Calculated properties

Compound, System, Theory, Remark, Result
amorphous In-Ga-Zn-O (In:Ga:Zn = 1:3:6), "In atom (neighbours O at 2.06, 2.09, 2.10, 2.15 and 2.28 Å; nearest metal Zn at 2.66 Å; 4.02 Å from the defect) at an O vacancy with one H 2.8 Å away (charge 0; as H on metal; the missing O was bonded to 2 In, 1 Ga and 1 Zn; the metals nearest to the vacant site are In at 1.2 Å, Zn at 1.9 Å, Ga at 2.5 Å, In at 3.2 Å and Zn at 3.4 Å)", r2SCAN, not checked against measurements; a learned potential made the glass; it may ionize in a larger cell; this method's Ga and In couplings were 30 to 70% too small in two measured radicals; the isotropic part lacks core polarization; this form is never the stable one in HSE06, isotropic part of the ¹¹⁵In hyperfine tensor 154 MHz; ¹¹⁵In hyperfine interaction along the principal axis of weakest coupling 152 MHz; principal ¹¹⁵In hyperfine coupling constant of intermediate magnitude 152 MHz; ¹¹⁵In hyperfine interaction along the principal axis of strongest coupling 159 MHz
non-crystalline InGaZnO4 formed by cooling at 270 kelvin per picosecond, "In atom (neighbours O at 2.09, 2.16, 2.21, 2.24 and 2.25 Å; H at 1.97 Å; nearest metal In at 3.19 Å; 1.97 Å from the defect) at an O vacancy with one H 3.7 Å away (charge 0; as H on metal; the missing O was bonded to 2 In and 1 Ga; the metals nearest to the vacant site are In at 2.0 Å, Zn at 2.2 Å, Zn at 2.6 Å, Zn at 2.7 Å and Ga at 2.9 Å)", HSE06 on r²SCAN geometries, not checked against measurements; a learned potential made the glass; it may ionize in a larger cell; this method's Ga and In couplings were 30 to 70% too small in two measured radicals; the isotropic part lacks core polarization, isotropic part of the ¹¹⁵In hyperfine tensor 30.6 MHz; ¹¹⁵In hyperfine interaction along the principal axis of weakest coupling 25.0 MHz; principal ¹¹⁵In hyperfine coupling constant of intermediate magnitude 25.9 MHz; ¹¹⁵In hyperfine interaction along the principal axis of strongest coupling 41.0 MHz
a-In-Ga-O (cation ratio In:Ga = 1:5), metal with the most spin at an O vacancy holding one H (charge 0; with one electron trapped on metals), LAK on r²SCAN geometries, not checked against measurements; a learned potential made the glass; the isotropic part lacks core polarization; such forms are almost never the stable ones; some sites may ionize in a larger cell; some sites aren't minima in HSE06; some sites have a separate and much higher structure than the next lower charge's, "Fermi contact hyperfine constant for ¹¹⁵In, mean of 8 cases where the site is In 4258 MHz; minimum isotropic ¹¹⁵In hyperfine coupling constant among 8 sites where that atom is In 2614 MHz; maximum isotropic ¹¹⁵In hyperfine coupling constant among 8 sites where that atom is In 6592 MHz; scatter (1σ) of the isotropic ¹¹⁵In hyperfine coupling over 8 sites where that is In 1454 MHz"
a-In-Ga-O (cation ratio In:Ga = 1:1), "In atom (neighbours O at 2.05, 2.05, 2.05 and 2.07 Å; nearest metal Ga at 3.16 Å; 4.93 Å from the defect) at an O vacancy with one H 3.1 Å away (charge 0; as H on metal; the missing O was bonded to 1 In and 2 Ga; the metals nearest to the vacant site are Ga at 1.9 Å, Ga at 2.2 Å, In at 2.2 Å, Ga at 2.6 Å and Ga at 3.5 Å)", r2SCAN, not checked against measurements; a learned potential made the glass; it may ionize in a larger cell; this method's Ga and In couplings were 30 to 70% too small in two measured radicals; the isotropic part lacks core polarization; this form is never the stable one in HSE06, isotropic part of the ¹¹⁵In hyperfine tensor 84.8 MHz; ¹¹⁵In hyperfine interaction along the principal axis of weakest coupling 84.3 MHz; principal ¹¹⁵In hyperfine coupling constant of intermediate magnitude 84.4 MHz; ¹¹⁵In hyperfine interaction along the principal axis of strongest coupling 85.6 MHz